Computed values

formula; space group; functional; enthalpy of formation [eV per atom]
orthorhombic GeSiC₂; Pmm2; TPSS; 0.62